compound; symmetry; case; method; remark; result
In5GaP5Sb; Pmm2; Si incorporated on the P sublattice (Si_P) (site 3 of 5), 1-in-20 replacement; MACE-MPA-0 (machine-learned potential); -; substitution energy 1.20 eV
CaLa6Te8; I4/mmm; neutral Ca self-interstitial (Ca_i), 30-atom simulation cell, with respect to the elemental phases; LDA; doubtful: it includes the strain energy of another functional's geometry; formation enthalpy -1.80 eV